First-principles data

At the DFT-PBEsol level, the (100) surface of Ti4N5 (I4/m) shows a surface energy of 1.5 J/m^2. At the DFT-r2SCAN level, a (1 1 0)-oriented tetragonal ditin(II) oxide sulfate surface (P-42<sub>1</sub>c) shows a surface energy of 0.2 J/m^2. According to DFT-r2SCAN, the (001) surface of Y2AcSe4 (Cmcm) has a surface energy of 0.6 J/m^2. At the DFT-r2SCAN level, a (2-1-13)-oriented rhombohedral Pt<sub>8</sub>Zn surface (R-3) shows a surface energy of 1.6 J/m^2. According to DFT-r2SCAN, a (1 0 3)-oriented tetragonal FeLa<sub>2</sub>O<sub>4</sub> surface (I4/mmm) (remark: may be polar) has a surface energy of 1.1 J/m^2. According to DFT-r2SCAN, a (1 0 1)-oriented monoclinic ordered CuAlSe<sub>0.5</sub>S<sub>1.5</sub> surface (C2) has a surface energy of 0.7 J/m^2. At the DFT-r2SCAN level, the (112) surface of Be3GePN5 (C2) (remark: may be polar) shows a surface energy of 2.5 J/m^2. According to r2SCAN+rVV10, a (0 0 1)-oriented orthorhombic BrGe<sub>4</sub>SiY<sub>3</sub> surface (Pmmn) has a surface energy of 0.2 J/m^2. According to DFT-r2SCAN, a (3 3 1)-oriented pyrochlore samarium digermanate surface (remark: may be polar) has a surface energy of 1.4 J/m^2. At the DFT-r2SCAN level, the (111) surface of LiTiPt2 (Fm-3m) shows a surface energy of 1.5 J/m^2. According to DFT-r2SCAN, a (1 1 1)-oriented triclinic Mg<sub>2</sub>O<sub>12</sub>Zr<sub>5</sub> surface (P1) has a surface energy of 1.1 J/m^2. At the DFT-r2SCAN level, the (120) surface of ZnAlAsTe (Pmn21) shows a surface energy of 0.5 J/m^2.